First-principles data

compound  case  theory  remark  result
Σ3 (112)[1-10] symmetric tilt CSL boundary in CsCl-type IrAl with Al substituted by Ru  one solute per 0.88 nm² of boundary area  RPBE  not checked against measurements  impurity segregation energy at the most favourable site with respect to a substitutional lattice site in bulk IrAl (negative = exothermic) -1.12 eV
V adatom on freestanding h-BN monolayer with a one-ring, six-atom pore, 6 rim atoms each bonded to one H  transition-state structure for through-plane migration across the sheet  r2SCAN+rVV10  -  sheet distortion energy (E_dist) 1.02 eV
reaction Ru(EtCp)(dmpd)* + O* → Ru(dmpd)* + cyclo[C(CH2CH3)(O)CHCHCHCH]* on Ru(0001)  dmpd: 2,4-dimethylpentadienyl  harmonic transition-state theory on r2SCAN+rVV10//rev-vdW-DF2  the same calculation in rev-vdW-DF2 missed its lab check on barriers; an adsorbed state has a lower form, perhaps behind a barrier; a lower path, on which other bonds change too, may exist; a lower minimum lies just before the saddle; only an estimate, as no saddle converged  log10 of the forward rate coefficient in s⁻¹ per surface site at 200 °C, for unit coverages of the reactants -13.2; log10 of the forward rate coefficient in s⁻¹ per surface site at 300 °C, for unit coverages of the reactants -8.4; log10 of the forward rate coefficient in s⁻¹ per surface site at 400 °C, for unit coverages of the reactants -5.1
bare copper(111)  reaction [C4H9S]* + Hf(NEtMe)4 → NEtMe* + [C4H9S]Hf(NEtMe)3* (Hf(NEtMe)4 = tetrakis(ethylmethylamido)hafnium) at a full inhibitor layer of butanethiol (bound by BuSH → C4H9S* + ½ H2; 6.1 per nm²), supercell area 1.48 nm², p_gas = 10 Pa  transition-state theory on optB88-vdW//r2SCAN+rVV10  not checked against measurements; a higher saddle may lie on the way; a surface atom is drawn up, over an unknown barrier; an inhibitor lifts off the surface, over an unknown barrier; from a constrained structure, not a true saddle; with estimated vibrations  common logarithm of the forward reaction rate coefficient (per second, from the adsorbed state) at 250 °C -5.0